[PET-OMAD-S (machine-learned potential)] monoclinic ScAuGa (space group #12) (remark: without LO-TO splitting): highest phonon wavenumber at q = 0 (without LO–TO splitting) = 240 cm-1
[GLLB-SC] tetragonal ordered Mg0.5Cd0.25Zn0.25Te (space group #121), (001) biaxial strain, ε = +2%: calculated E_gap = 2.6 eV
[DFT (PBEsol)] KPtH3 (space group P63/mmc): density = 5.372 g/cc, mean NN distance = 2.020 Å, a-axis length = 5.660 Å, unit cell dimension c = 5.285 Å, average of the 6 shortest interatomic distances from the Pt site = 1.811 Å
[r²SCAN+D3(BJ)] monoclinic ordered ZrI2Br0.5Cl0.5 (space group #6): minimum distance from I to its nearest neighbors = 2.876 Å, longest I–neighbour distance in the first coordination sphere = 2.946 Å